Computed values

An ordered alloy with Mg substituting for 1 of 8 Ga atoms in GaAs (gallium arsenide) (#216) (cell formula Ga7MgAs8, SG F-43m, charge 0, tensile axis [111], other σ_ij = 0) was studied in RPBE, where its tensile Cauchy stress σ at a strain of 12.9% equals 8.29 GPa, its tensile Cauchy stress σ at a strain of 13.3% equals 8.35 GPa, its tensile Cauchy stress σ at a strain of 13.8% equals 8.31 GPa, its tensile Cauchy stress σ at a strain of 14.4% equals 8.16 GPa and its tensile Cauchy stress σ at a strain of 15% equals 7.77 GPa.
An ordered alloy with B substituting for 1 of 6 Al atoms in AlN (aluminum nitride) (#186) (B4 parent lattice, cell formula Al5BN6, cell symmetry P31m, total charge 0, tensile axis [0001], uniaxial stress conditions) was studied in PBEsol, where its tensile Cauchy stress σ at a strain of 1% equals 3.52 GPa, its tensile Cauchy stress σ at a strain of 2.5% equals 8.94 GPa, its tensile Cauchy stress σ at a strain of 5% equals 17.9 GPa, its tensile Cauchy stress σ at a strain of 7.5% equals 26.1 GPa, its tensile Cauchy stress σ at a strain of 8.8% equals 28.9 GPa and its tensile Cauchy stress σ at a strain of 9.6% equals 30.6 GPa.